First-principles data

## As2Ga6P3Sb (Pm, No. 6)
DSH results
computed widest gap near the Fermi level: 1.301 eV
computed gap between filled and empty levels: 1.301 eV

## zinc metagermanate ilmenite, Ta-on-Zn substitution, x_Ta = 12.5%
HSE06 results
computed widest gap near the Fermi level: 2.239 eV
computed gap between filled and empty levels: 0.000 eV

## AsPSnZn (I212121, No. 24)
TASK results
computed widest gap near the Fermi level: 1.311 eV
computed gap between filled and empty levels: 1.311 eV

## Al12As23Ga9GeIn3 (Cm, No. 8)
rMS-RPBEl results
remark: doubtful
computed widest gap near the Fermi level: 0.687 eV